Simulation summary

r2SCAN predicts that Pb substituting for In (12-fold site) in Rh5In6 (Immm) (16.7% Pb) has a DOS within ~0.4 eV of E_F of 0.451 states/eV per atom.

PBEsol predicts that the (112̄0) CaAlAsO surface (P6₃mc) (5.8 Å thick layer) has a surface energy γ of 0.90 J/m2.

PBEsol gives the (010) SrScCuTe₃ surface (P2₁/m) (4.2 Å thick layer) a surface energy γ of 0.43 J/m2.

r2SCAN+D4 gives the Va_P (q = 0) defect (site 4 of 4) in Ga₃AlN₂P₂ (P1) (supercell of 32 atoms) a theoretical E_gap (HOMO-LUMO) of 0.000 eV.

PBEsol+DMFT predicts that the (100) surface of CoPt5 (Cmmm) (7.7 Å film) has a largest long-lived d-shell local moment in the paramagnetic state of 1.922 μB and a highest instantaneous on-site magnetic moment of the d electrons of 2.036 μB.

HSEsol predicts that the (101) W₂Cr surface (I4/mmm) (11.6 Å thick layer) has a DOS within ~0.2 eV of E_F of 0.475 states/eV per atom.

r2SCAN gives the (010) Ge₆SiC surface (Cm) (9.4 Å thick layer) a surface energy γ of 0.83 J/m2.

r2SCAN gives Ti₃As (I4̄) a DOS within ~0.4 eV of E_F of 0.786 states/eV per atom.

r2SCAN+rVV10 predicts that the (101̄0) YRhZn surface (P6̄2m) (12.2 Å thick layer) (remark: doubtful) has a DOS within ~0.2 eV of E_F of 0.380 states/eV per atom.

LDA gives the Cuᵢ (q = 0) defect in MgZn₂S₃ (I4̄m2) (supercell size: 30 atoms, reference: pure elements) (remark: doubtful: it includes the strain energy of another functional's geometry) a ΔE_f of 2.85 eV.

PBEsol gives a thin (110)-oriented layer of NbRuRhAl (thickness of about 8 Å, with substitution of the outermost Al by Ga) a DOS within ~0.2 eV of E_F of 0.597 states/eV per atom.

MS-PBEl predicts that the (110) surface of TaWMo (I4mm) (13.5 Å film) has a work function φ of 4.51 eV.

SCAN+rVV10 predicts that Ag₄MoWO₈ (F4̄3m) has a volume of 14.2 Å3/atom.

r2SCAN gives the (112̄0) Pt₂NiGe₄ surface (R3̄m) (9.8 Å thick layer) (remark: doubtful: the cells may differ in a second way, such as a distortion that only some of them made, so their differences needn't come from the stated change) a surface energy γ of 1.03 J/m2.

PBEsol gives Mg₅In₂Ga (C2/m) a DOS within ~0.4 eV of E_F of 0.372 states/eV per atom.

MACE-MPA-0 (machine-learned potential) gives the Nᵢ (q = 0) defect in Co₂PtNi (P4/mmm) (supercell size: 32 atoms, reference: pure elements) a ΔE_f of 0.41 eV.